{"compound": "amorphous InGaZnO4 cooled from the melt at 270 K/ps", "system": "O atom (bonded to 1 In and 3 Zn; 3.05 Å from the defect) at interstitial H (charge -1; as H on metal; nearest metals Ga at 1.8 Å, Zn at 1.8 Å, Zn at 2.0 Å, Ga at 2.7 Å and In at 3.5 Å)", "method": "DFT-r2SCAN", "remark": "such values missed their lab check; a learned potential made the glass; usually not the lowest form at this charge", "quadrupole coupling C_Q of ¹⁷O [MHz]": 2.22, "field-gradient asymmetry η": 0.39}